DFT results

## InGaZnO4 (amorphous, quench rate = 270 K/ps), Ga atom (bonded to 4 O; 3.93 Å from the defect) at an O vacancy (charge 0; the missing O was bonded to 2 In and 1 Zn; nearest metals Zn at 1.7 Å, In at 1.9 Å, In at 2.4 Å, Zn at 2.9 Å and Zn at 3.1 Å)
HSE06 on r2SCAN geometries results
remark: such values missed their lab check; a learned potential made the glass
C_Q(⁷¹Ga): 14.3 MHz

## free pair of neutral beryllium and technetium atoms, different orbitals for different spins, lowest state found
scalar-relativistic r2SCAN results
remark: spin-contaminated, so the true ground state's may differ
net number of unpaired spins at a separation of 1.3 Å: 3
net number of unpaired spins at a separation of 1.4 Å: 3
net number of unpaired spins at a separation of 1.8 Å: 3
net number of unpaired spins at a separation of 2 Å: 3

## substitution step from [Ge(OH)5]⁻ to [Ge(HO2)(OH)4]⁻ in water (H2O2 consumed, H2O released), ligand, in any protonation state: peroxide
r2SCAN-D4/SMD//B3LYP-D4 with no outer waters results
remark: not checked against measurements, and ωB97M-V/SMD's mean absolute error on binding constants is 8.1 log units
log K value for the reaction at 25 °C: 2.4

## amorphous HfO2 with 6.7 OH per nm², reaction [C6H5N]H* + Ru(EtCp)2 → [C6H5N]Ru(EtCp)* + EtCpH (Ru(EtCp)2 = bis(ethylcyclopentadienyl)ruthenium) at a full inhibitor layer of aniline (bound by aniline + OH* → C6H6N* + H2O; 4.2 per nm²), less one molecule per cell,, 1.19 nm² cell
r2SCAN+rVV10 results
remark: one patch of a glass that a learned potential made
reacting H–C bond distance at the saddle point: 1.33 Å
reacting Ru–N bond distance at the saddle point: 2.18 Å
reacting N–H bond distance at the saddle point: 1.34 Å
reacting ruthenium–carbon distance at the transition state, shortest of 5: 2.13 Å
TS Ru–C distance (reacting, longest of 5): 3.13 Å

## the reaction Mo(N(CH3)2)3(NH2)* → Mo(N(CH3)2)3(NH)* + H* on Mo/N-terminated β-Mo2N(001)
harmonic transition-state theory on rev-vdW-DF2 results
remark: this method missed its lab check on barriers
log10 of the forward rate constant in s⁻¹ at 200 °C: 5.4
log10 of the forward rate constant in s⁻¹ at 300 °C: 6.8
log10 of the forward rate constant in s⁻¹ at 400 °C: 7.7
log10 of the backward rate constant in site⁻¹ s⁻¹ at 300 °C and unit coverages: 0.9

## monolayer MoS2 with 5.7 F per nm² adsorbed, surface area of 1.40 nm² per cell
rev-vdW-DF2//r2SCAN+rVV10 results
remark: a rebuilt layer, which a real surface needn't reach; its electronic state is in doubt
change in the vacuum level from the unmodified surface, with potentials aligned deep in the slab: 0.56 eV

## α-cristobalite SiO2(101) terminated by 4.9 non-geminal single silanol groups per nm², reaction O-TaCl4* + AlMe3 → O-TaMeCl3* + AlMe2Cl (ligand swap with a co-reactant; following O-H* + TaCl5 → O-TaCl4* + HCl; the grafted Ta is bonded to one O and one OH of the surface), A = 1.63 nm² per surface cell
rev-vdW-DF2//r2SCAN+rVV10 results
remark: not checked against measurements
surface reaction barrier from the adsorbed reactant, E_act: 0.30 eV
energy of the transition state above the separated reactants: -0.60 eV
activation energy of the reverse reaction starting from the adsorbed products: 0.73 eV
overall barrier height, largest energy difference between any state and a later, higher one, counting desorption: 1.19 eV

## ilmenite phase of YScO3, vanishing stress tensor
PBEsol results
remark: not checked against measurements; the ilmenite-type cell's phonons weren't tested
relative energy (perovskite = 0): 216.2 meV per formula unit

## clean copper (111) surface, reaction Hf(MeCp)2Me(OMe) → Hf(MeCp)2(OMe)* + Me* (Hf(MeCp)2Me(OMe) = methoxo(methyl)bis(methylcyclopentadienyl)hafnium) at a full inhibitor layer of acetic acid (bound by AcOH → C2H3O2* + ½ H2; 6.7 per nm²), less one molecule per cell,, A = 1.48 nm² per cell
optB88-vdW//r2SCAN+rVV10 results
remark: not checked against measurements; an unconfirmed saddle; the inhibitors move aside, over an unknown barrier
saddle-point energy relative to the isolated reactants: 0.67 eV
E_TS − E_IS, with the adsorbed state as initial state (IS): 1.57 eV
E_TS(inhibited) − E_TS(uninhibited), each at its best site: 1.08 eV

## rock salt-type Al0.75Sc0.25N:Y (12.5% of cations), zero stress, one Al30Sc12Y6N48 special quasirandom structure (SQS)
HSE06 on r2SCAN+rVV10 geometries results
remark: this method missed its lab check
calculated bandgap energy (counting any defect levels): 2.14 eV

## Al0.67Sc0.33N (wurtzite), Mg content 8.33% and Ti content 8.33% of cation sites, zero stress, one Al24Sc16Ti4Mg4N48 special quasirandom structure (SQS)
HSE06 results
remark: the same calculation in r2SCAN+rVV10 missed its lab check; functionals disagree widely
electromechanical coupling factor kt²: 34.1 %

## subsurface interstitial H under the Rh(111) surface, the most weakly bound atom of an adsorbed layer of 10.6 H atoms/nm² (6 per cell), with the others left on the surface, most stable site 2.15 to 4.3 Å deep
rev-vdW-DF2 results
largest shift in a host atom's position caused by all hydrogen atoms in the cell: 0.07 Å
host-lattice strain energy per cell due to all H atoms: 0.17 eV

## appearance of O⁺ from gaseous TaO(OH)2 under electron impact (co-products: Ta(OH)2 + 2 e⁻)
ωB97M-V//ωB97X-D3(BJ) results
remark: not checked against measurements; a ground state's spin is unsure
thermodynamic threshold (T = 0 K): 21.43 eV

## amorphous InGaZnO_x (In/Ga/Zn molar ratio 5/1/6), O atom (bonded to 1 Ga and 2 Zn at 1.82 to 1.95 Å), quenched structure 2, no defects
r2SCAN with semicore states results
remark: such values missed their lab check; a learned potential made the glass
C_Q(¹⁷O): 4.00 MHz

## reaction Ru(CH3)Cp(CO)2(g) + (CH3)3CNH2(g) → Ru(s) + 9/2 C2H4(g) + HCN(g) + 2 CO(g)
optB88-vdW//rev-vdW-DF2 results
remark: this method missed its lab check, putting depositions too far uphill
reaction energy from total electronic energies: 5.87 eV
Δ_rG at 200 °C, p_i = 1 bar for every gas: 1.27 eV
Δ_rG at 300 °C, p_i = 1 bar for every gas: 0.41 eV
Δ_rG at 400 °C, p_i = 1 bar for every gas: -0.44 eV

## HfO2:Si (Pca2₁, Si on 6.25% of cation sites), (001) film, -1% biaxial strain, Hf30Si2O64 SQS cell, homogeneous polarization switching via Pbcm with O crossing the cation planes
LDA results
remark: not checked against measurements
switching barrier E_b: 173.1 meV per formula unit
energy of the switched state relative to the initial state, with the dopant sites unchanged: 1.2 meV per formula unit
ferroelectric polarization P_s along c, half of the total reversal 2P_s: 78.0 μC/cm²

## gas-phase reaction Co(CO)2(NO)(NMe3) → Co(CO)2(NO) + NMe3
a collision-limit estimate on ωB97M-V//PBE0-D3(BJ) results
remark: not checked against measurements; spin-contaminated
upper-bound log10 k(p→∞) at 200 °C, with k in s⁻¹: 7.5
upper-bound log10 k(p→∞) at 300 °C, with k in s⁻¹: 9.6
upper-bound log10 k(p→∞) at 400 °C, with k in s⁻¹: 11.0

## gallium nitride, interstitial hydrogen atom complexed with an arsenic dopant on a nitrogen site, Cs-symmetric defect, net charge -1
HSE06 at r2SCAN's lattice results
minimum H-Ga bond distance at the defect site: 1.619 Å

## zinc-blende SiGe (F-43m), Cd on Si's site, an ordered alloy, net spin 2 μB at charge 0 and 1 μB at charge -1
r2SCAN results
remark: the spin is unsure; less sure for a partly filled level
offset ΔQ of the potential energy curve minima for charge states 0 and -1: 0.95 amu^½ Å
largest atomic displacement between the 0 and -1 charge states: 0.04 Å

## an adlayer of NO on Al-terminated θ-CuAl2(001), 1.46 nm² cell
RPBE//rev-vdW-DF2 results
remark: not checked against measurements; lies above a mixture of thinner and denser layers in rev-vdW-DF2
adsorption energy per adsorbate averaged over the adlayer, 2.7 per square nanometre, negative if bound: -2.62 eV

## 4H-silicon carbide, interstitial silver atom, spin state with total moment 0 μB for defect charge +1 and 1 μB for defect charge 0
r2SCAN + one-dimensional multiphonon theory with HSE06 coupling results
remark: one charge is never the lowest (negative U); one vibration describes it poorly; other routes probably dominate; such values missed their lab check badly, and real capture can be far faster
σ_p (direct multiphonon, 300 K, q = 0): 1.1e-24 cm²

## rhombohedral calcium disilicide (R-3m), carbon dopant on a silicon site, Si 6c site with nearest-neighbor Si at 2.38 Å
PBEsol results
remark: not checked against measurements
formation energy above that of the most favorable C site, at the Ca-rich extreme where the formation energy of a native defect falls to zero: 0.00 eV
formation energy above that of the most favorable C site, at the Si-rich extreme where the formation energy of a native defect falls to zero: 0.00 eV
defect formation energy relative to the lowest-energy C site, with chemical potentials halfway between their extremes: 0.00 eV

## free pair of neutral rubidium and cadmium atoms, different orbitals for different spins, lowest state found
scalar-relativistic MP2 results
remark: unlike r2SCAN's
net number of unpaired spins at a separation of 0.4 Å: 1
net number of unpaired spins at a separation of 0.5 Å: 1

## gaseous FeCp(SiH3)(CO)2, name: dicarbonyl(cyclopentadienyl)(silyl)iron
ωB97M-V//ωB97X-D3(BJ) results
cation relaxation energy (E_relaxed − E_neutral geometry): -0.56 eV